crystal  case  functional  remark  result
reaction Ir(Me-amd)* → Ir(CH3NC(CH3)NCH2)* + H* on Ir(111)  Me-amd: N,N'-dimethylacetamidinate  rev-vdW-DF2  this method missed its lab check  reaction barrier measured from the adsorbed reactant 0.82 eV
dissociation of adsorbed 1,3-cyclohexadiene into adsorbed cyclo[CH2CHCHCHCHCH] and adsorbed H on Mo(321)  chd: 1,3-cyclohexadiene  optB88-vdW//rev-vdW-DF2  the same calculation in rev-vdW-DF2 missed its lab check  reaction barrier measured from the adsorbed reactant 0.63 eV; apparent activation barrier, referenced to the gas-phase reactant -2.24 eV
CH3C(CH3)O(a) → CH3CCH3(a) + O(a) step on the C49-TiSi2(021) slab terminated by Si (bulk cell with a < c < b)  -  rev-vdW-DF2  this method missed its lab check; the surface itself rearranges  reaction barrier measured from the adsorbed reactant 0.53 eV
Ru(PF3)* → Ru* + PF3* on the Ru(0001) surface  -  RPBE//rev-vdW-DF2  a bond is so stretched that an adsorbate may be little more than its pieces; a ligand is bound by another atom than usual  reaction barrier measured from the adsorbed reactant 0.47 eV
the reaction Rh(CH3C(O)CC(CH3)O)(acac)* → Rh(acac)* + CH3C(O)CC(CH3)O* on Al/Rh-terminated RhAl(110)  acac: acetylacetonate  rev-vdW-DF2  this method missed its lab check; the barrier may be too low, as DFT didn't follow the whole path  reaction barrier measured from the adsorbed reactant 0.54 eV
surface reaction Rh(CH2CHCH2)3_ads → Rh(CH2CHCH2)2_ads + CH2CHCH2_ads on Rh(111) with an O precoverage of 5.1 × 10¹⁴ atoms/cm²  surface cell area 1.57 nm²  rev-vdW-DF2  this method missed its lab check on clean surfaces' barriers; only an estimate, as no saddle converged  reaction barrier measured from the adsorbed reactant 0.52 eV
elementary step *CH2OH → *CHOH + *H on the Ni/Si-terminated (010) facet of NiSi in the cell setting with b < a < c  -  r²SCAN+rVV10//rev-vdW-DF2  the same calculation in rev-vdW-DF2 missed its lab check  reaction barrier measured from the adsorbed reactant 1.38 eV
the reaction Mo(NH2)Cl2* → Mo(NH2)Cl* + Cl* on Mo/N-terminated β-Mo2N(001)  -  rev-vdW-DF2  this method missed its lab check  reaction barrier measured from the adsorbed reactant 0.04 eV
the reaction Ir(acac)2* → Ir(acac)* + acac* on Al/Ir-terminated IrAl(110)  acac: acetylacetonate  optB88-vdW//rev-vdW-DF2  the same calculation in rev-vdW-DF2 missed its lab check; DFT didn't follow the whole path  reaction barrier measured from the adsorbed reactant 1.59 eV
formation of CH* and an adsorbed nitrogen atom from HCN* on nitrogen-terminated ε-TaN(10-11)  -  rev-vdW-DF2  this method missed its lab check; the barrier may be too low, as DFT didn't follow the whole path  reaction barrier measured from the adsorbed reactant 2.08 eV; apparent activation barrier, referenced to the gas-phase reactant -1.21 eV
Al(CH2CHCH2)I(ads) → Al(CH2CHCH2)(ads) + I(ads) on NiAl(110) with mixed Al/Ni termination  -  r²SCAN+rVV10//rev-vdW-DF2  the same calculation in rev-vdW-DF2 missed its lab check; only an estimate, as no saddle converged  reaction barrier measured from the adsorbed reactant 0.11 eV
the reaction CH2N(CH)CHC* → CH2N(C)CHC* + H* on Ni-terminated δ-Ni2Si(100) (axes b < a < c)  -  optB88-vdW//rev-vdW-DF2  the same calculation in rev-vdW-DF2 missed its lab check  reaction barrier measured from the adsorbed reactant 0.78 eV
Cl atom transfer from adsorbed SiBrCl to the Si-terminated TaSi2(10-12) surface, leaving SiBr*  -  RPBE//rev-vdW-DF2  the saddle is mainly another motion than the bond's breaking  reaction barrier measured from the adsorbed reactant 0.29 eV
reaction CH2C* → CH2* + C* on Mo/Si-terminated tetragonal MoSi2(110)  -  optB88-vdW//rev-vdW-DF2  the same calculation in rev-vdW-DF2 missed its lab check  reaction barrier measured from the adsorbed reactant 1.88 eV
decomposition AlClI* → AlCl* + I* over Al-terminated γ-TiAl(110)  -  rev-vdW-DF2  this method missed its lab check  reaction barrier measured from the adsorbed reactant 0.21 eV
reaction IrCp(CO)2* → IrCp(CO)* + CO* on Si-terminated IrSi(011) (axes b < a < c)  -  r²SCAN+rVV10//rev-vdW-DF2  the same calculation in rev-vdW-DF2 missed its lab check  reaction barrier measured from the adsorbed reactant 0.27 eV; apparent activation barrier, referenced to the gas-phase reactant -2.48 eV